DFT results

Task: estimate the r2SCAN result for KMgBe₃F₉ in #146.
Answer: magnetic moment per atom 0.0 μB per atom

Task: estimate the PBE result for hexagonal La₂O₂S.
Answer: magnetic moment per atom 0.0 μB per atom

Task: estimate the r2SCAN result for NbBeSi in #194.
Answer: magnetic moment per atom 0.0 μB per atom

Task: estimate the r2SCAN result for Li₂NiSb in #216.
Answer: magnetic moment per atom 0.0 μB per atom